| Crystal | Case | Theory | Remark | Result |
|---|---|---|---|---|
| bare NiAl(110) | W atom (bonded to 6 F, and to Ni of the surface) of intact adsorbed WF6, coverage 1.08 per nm² | RPBE ΔSCF on r2SCAN+rVV10 geometries | its lab check passed, but had no case like this; partly dissociated, with a bond stretched by over 18%; may be in another magnetic state; its calibration, in a metal, may not carry over; at best metastable, as a reacted form is lower; less sure for a transition metal in a compound | binding energy Eb of the tungsten 4f7/2 level with respect to the Fermi energy after calibration to one experimental line 33.73 eV |
| non-crystalline Al₂O₃ with 7.2 surface OH groups per square nanometer | reaction O-H* + Mo(PhEt)2 → O-Mo(PhEt)(PhEt·H)* (Mo(PhEt)2 = bis(ethylbenzene)molybdenum) at a full inhibitor layer of acetic acid (bound by AcOH + OH* → C2H3O2* + H2O; 5.4 per nm²), less one molecule per cell,, cell footprint 1.11 nm² | rev-vdW-DF2//r2SCAN+rVV10 | not checked against measurements; a surface atom is drawn up, over an unknown barrier; an unconfirmed saddle; one patch of a glass that a learned potential made; the reference layer relaxed to a lower form; the slab has a lower form | TS energy relative to separated reactants 2.17 eV; activation barrier relative to the adsorbed state 2.74 eV; ΔETS = ETS(with inhibitor) − ETS(without inhibitor), best site on each surface 1.70 eV |
| decomposition of adsorbed MoO(C₆H₆) to adsorbed MoO and adsorbed C₆H₆ on the Mo(110) surface | - | harmonic transition-state theory on rev-vdW-DF2 | this method missed its lab check on barriers; the saddle has no imaginary mode on a rigid slab | decadic logarithm of the forward rate coefficient in s⁻¹ at 200 °C 6.1; decadic logarithm of the forward rate coefficient in s⁻¹ at 300 °C 7.3; decadic logarithm of the forward rate coefficient in s⁻¹ at 400 °C 8.1; log10 of the backward rate constant in site⁻¹ s⁻¹ at 300 °C and unit coverages 9.7 |
| bare RuAl(110) surface | B atom (bonded to 3 H, and to 2 Ru and Al of the surface) of intact adsorbed BH3, surface coverage 1.00 nm⁻² | r2SCAN+rVV10 | partly dissociated, with a bond stretched by over 18% | minimum B–H bond length 1.20 Å; largest bonded B–H distance 1.42 Å; length of the shortest bond from boron to surface ruthenium 2.15 Å; longest B–Ru(surf) bond length 2.16 Å; B–Al bond length to the surface 2.42 Å; Δz above the uppermost heavy atom of the adsorbate-free surface 1.6 Å |